Simulation summary

## Cu2RhSe4 in No. 10, neutral N_{i}, 28-atom host supercell, chemical potentials taken from the elemental phases
r2SCAN+D3(BJ) results
remark: doubtful: it includes the strain energy of another functional's geometry
defect formation energy: 2.46 eV

## CdO, (110) film, about 11 Å thick, with Hg for the outermost Cd
LDA results
DOS near E_F (about ±0.2 eV): 0.177 states/eV per atom

## TiNb5C2As2 in No. 38
PBEsol+DMFT results
theoretical bandgap energy: 0.00 eV

## NbPdGa in I4mm
PBEsol results
E_form: -0.49 eV/atom

## Pd5Te (100) in No. 65, 8.1 Å thin film
PBEsol results
DOS near E_F (about ±0.2 eV): 0.932 states/eV per atom

## Hf4S4SeTe3 in No. 1
HSE06+D3(BJ) results
remark: doubtful: the average over energy may be far from the value at the Fermi level itself, and can even change the other way
DOS near E_F (about ±0.4 eV): 0.099 states/eV per atom

## Pt2Pd in No. 139, neutral V_{Pt}, palladium-rich, 27 atoms/cell
r2SCAN results
defect formation energy: 0.93 eV

## RuNi5 (010) in No. 59, 15.0 Å thin film
PBEsol results
net magnetization: 0.26 μB per atom

## V4ZnGeC2 (11-20) in No. 187, 4.4 Å thin film
r2SCAN results
DOS near E_F (about ±0.2 eV): 0.490 states/eV per atom

## MoN in P63/mmc, Gd substituting for Mo (site 1 of 2), 1 in 16
PBEsol results
substitution energy E_sub: -0.99 eV

## platinum monoboride (PtB) in No. 139, (100) slab, 5.7 Å thin film
HISS+SOC results
remark: doubtful: it includes the strain energy of another functional's geometry
γ_surf: 2.24 J/m²

## alpha-yttrium dicarbide
r2SCAN results
E_form: -0.45 eV/atom
experiment: formation enthalpy = -26 kcal/mol (298.15 K)